{"formula": "Rb5TeCl3", "sg": "Cmcm", "xc": "HSE06", "calculated minimum vertical gap between the valence and conduction bands [eV]": 2.44}